Calculated properties

## Rb<sub>2</sub>PdH<sub>6</sub> (rubidium palladium hydride) (No. 225), Rb-site Sr, substitution level 1/8
MS-PBEl results
remark: doubtful
net μ<sub>spin</sub> per cell: 0.108 Bohr magnetons
maximum spin magnetic moment on a single atom: 0.006 Bohr magnetons

## MgLa<sub>2</sub>Y intermetallic (No. 12), (100) surface, 7.8 Å thick film
HISS results
E<sub>vac</sub> − E<sub>F</sub>: 3.05 eV

## MgY<sub>2</sub>GeO<sub>6</sub> (No. 148), neutral vacancy on the Ge sublattice, 40-atom cell, chemical potentials of the pure elements
DFT (PBEsol) results
energy of formation: 10.68 eV

## CaHfO<sub>3</sub> (calcium hafnate) (No. 148), (10-11) surface, 9.1 Å thick film
DFT (PBEsol) results
ionisation energy: 5.21 eV